With DFT (r2SCAN), we obtain for a dilute Al solute in WFe2P12 [Pbcn] (remark: it replaces Fe) an E_sol at the solubility limit of 0.79 eV and a ΔV on adding the solute of 12.2 Å³ per solute atom.

Calculations on a native S interstitial (S_{i}) in InAsS3 [Pnma] (at the chemical potential limit most favorable to the defect) with r2SCAN+rVV10 with HSE06 band edges (remark: further charges may be stable) yield a defect formation energy of the -2 charge state for E_F at the valence band edge of 4.21 eV.

Calculations on antisite O on the N sublattice (O_{N}) in Zn4P6ON12 [I-43m] with r2SCAN with HSE06 band edges yield an emission FWHM at 300 K for hole capture in charge state 0 of 0.65 eV.

With r2SCAN with HSE06 band edges, we obtain for interstitial H in SrBiO2Br [Cmcm] a ZPL (h⁺ capture at q = -1) of 2.96 eV, a lattice relaxation energy for hole capture by the -1 charge state of 1.58 eV, a luminescence band maximum for radiative capture of a hole by the defect with charge -1 of 1.38 eV and an emission FWHM at 300 K for hole capture in charge state -1 of 0.73 eV.